Computed values

Task: estimate the PBE+D3(BJ) result for an atomically thin sheet of tetradymite-type Bi₂Se₂Te (2L).
Answer: cleavage energy 0.43 J/m2